DFT results

BN (boron nitride) in P$\bar{6}$m2, No. 187, 2D slab, 2 layers thick
functional: rev-vdW-DF2
mean distance to the closest neighbouring atom: 1.450 Å
thickness d from the bottommost to the topmost atom: 3.300 Å
mean interlayer d-spacing: 3.299 Å